Computed values

| crystal | system | functional | remark | quadrupole coupling C_Q of ¹⁷O [MHz] | field-gradient asymmetry η |
|---|---|---|---|---|---|
| amorphous InGaZnO4 of low density (5.53 g/cm³) | O atom (bonded to 2 In, 1 Ga and 2 Zn; to 1 In, 1 Ga and 2 Zn without the defect; 2.54 Å from the defect) at an O vacancy holding one H (charge +1; as H on metal; the missing O was bonded to 3 In and 1 Ga; nearest metals Ga at 1.9 Å, In at 2.3 Å, In at 2.4 Å, In at 2.5 Å and In at 3.0 Å) | DFT (r2SCAN) | such values missed their lab check; a learned potential made the glass | 0.85 | 0.51 |